Simulation summary

According to DFT-PBEsol, the (110) face of intermetallic Mg$_3$ZnAl [C2/m] (8.3 Å thick film) has a work function of 3.57 eV.

According to PBEsol+SOC, the (11-20) surface of NaFeH3 [P63/mmc] (5.0 Å film) has a work function of 3.05 eV.